{"formula": "HfZrV2Se8 (hafnium zirconium vanadium selenide)", "sg": "C2/m", "xc": "PET-OMat-S (machine-learned potential)", "remark": "doubtful: it includes the strain energy of another functional's geometry", "formation energy per atom [eV/atom]": -0.96}
{"formula": "Cu8In6Sn6Bi3Sb", "sg": "Pm", "xc": "HSE06", "calculated Eg [eV]": 0.00}
{"formula": "HfRh4NiZn2 intermetallic", "sg": "P4/mmm", "case": "neutral V_Zn center (site 2 of 2), simulation box of 32 atoms", "xc": "r2SCAN", "near-Fermi-level density of states (DOS, window half-width ≈ 0.4 eV) [states/eV per atom]": 0.539, "near-EF spin polarization [%]": -15.71, "total magnetic moment per cell [μ_B]": 8.425, "largest local spin magnetic moment μ_spin [μ_B]": 1.143}
{"formula": "ZrTa4C3 (zirconium tantalum carbide)", "sg": "P6_3/mmc", "xc": "MACE-MPA-0 (machine-learned potential)", "elastic modulus C44 [GPa]": 35.44, "νH": 0.377}